| Crystal | System | Method | Remark | Result |
|---|---|---|---|---|
| regular Si-Si bond with added NH near the interface of nitrided SiO2 on Si(001) | z = 1.2 Å into Si, with z = 0 at interface 1 | r2SCAN meta-GGA | one site in one model; a metastable level in HSE06; a lower structure may be missing; the same calculation in HSE06 missed its lab check | Et − Ev (-1/-2), Si 0.74 eV |
| near-interface V_O in a HfO₂/SiO₂/Si(001) heterostructure | in SiO₂ (amorphous), 0.1 Å away from its boundary with the upper (001) side of the Si slab, interface no. 1, site with 2-fold silicon coordination | HSE06 hybrid DFT | one site in one model; one charge is only metastable; this method missed its lab check | Et − Ev (0/-2), Si 2.32 eV; E_CBM(Si) − ε(0/-2) -1.19 eV; (0/-2) charge transition level above the a-SiO₂ VBM 6.26 eV; (0/-2) charge transition level below the CBM of amorphous SiO₂ 1.21 eV; (0/-2) charge transition level above the a-HfO₂ VBM 5.51 eV; (0/-2) charge transition level below the CBM of amorphous HfO₂ 0.04 eV |
| V_N near the Si₄O₅N₂/Si(001) interface | 0.6 Å into Si from interface 1, 3-fold Si-coordinated site | r2SCAN meta-GGA | one site in one model; one charge is only metastable; the carrier is trapped on other atoms nearby; the same calculation in HSE06 missed its lab check | Et − Ev (+1/0), Si -0.14 eV |
| V_N near the Si₃N₄/Si(001) interface | at a depth of 2.4 Å in amorphous Si₃N₄ from interface 1, 3-fold coordinated by Si | TASK | one site in one model; one charge is only metastable; includes a wider rearrangement of the stack; not converged with the cell's size; the same calculation in HSE06 missed its lab check | Et − Ev (+1/0), Si 1.16 eV |
| H_i close to the Si(001)–HfO₂ boundary | 0.6 Å into the Si from interface 1, the upper (001) face of Si against HfO2, bonded to 1 O at charge +1, bonded to 1 Hf + 1 Si at charge -1 | HISS | one site in one model; one charge is only metastable; its depth differs with its charge; the same calculation in HSE06 missed its lab check | Et − Ev (+1/0), Si 2.41 eV; Et − Ev (+1/-1), Si 1.58 eV |
| V_N near the Si₂N₂O/Si(001) interface | at a depth of 0.7 Å in amorphous Si₂N₂O from interface 2, 3-fold coordinated by Si | HSE06 hybrid DFT | one site in one model; one charge is only metastable; the defect moves or rebonds away from this site; this method missed its lab check | Et − Ev (+1/0), Si 1.31 eV; E_CBM(Si) − ε(+1/0) -0.19 eV; (+1/0) charge transition level above the a-Si₂N₂O VBM 3.07 eV; (+1/0) charge transition level below the CBM of amorphous Si₂N₂O 1.94 eV; Et − Ev (+1/-1), Si 1.16 eV; E_CBM(Si) − ε(+1/-1) -0.03 eV |